Q: What does DFT-r2SCAN give for discandium carbide (Cmcm)?
A: The electric field gradient Vzz at C is 0.73 ×10²¹ V/m² and the quadrupole asymmetry parameter for carbon is 0.70.

Task: estimate the DFT-r2SCAN result for HgB12H12 (C2/c).
Answer: electric field gradient Vzz at Hg 44.7 ×10²¹ V/m², quadrupole asymmetry parameter for mercury 0.07, Hg quadrupolar coupling constant CQ (absolute value) 418 MHz and highest nuclear quadrupole resonance frequency of mercury 209 MHz

Task: estimate the DFT-r2SCAN result for Y5Ir2Au (I4/mcm).
Answer: Au quadrupolar coupling constant CQ (absolute value) 11.1 MHz and highest nuclear quadrupole resonance frequency of gold 5.53 MHz

Q: What does DFT-r2SCAN give for Sr2BN2I (P21/m) (at 600 K)?
A: The % of heat-carrying phonon scattering from 4ph processes is 14 and the wave-like tunneling share of κL in percent is 21.